{"formula": "a-InGaZnO4 (low density, 5.53 g/cc)", "case": "O atom (bonded to 2 In and 1 Ga; 2.98 Å from the defect) at an O vacancy (charge 0; the missing O was bonded to 2 In and 1 Ga; nearest metals In at 1.5 Å, In at 2.0 Å, Ga at 2.9 Å, Ga at 3.2 Å and In at 3.2 Å)", "xc": "LAK on r²SCAN geometries", "remark": "such values missed their lab check; a learned potential made the glass", "¹⁷O quadrupole coupling constant (C_Q) [MHz]": 5.28}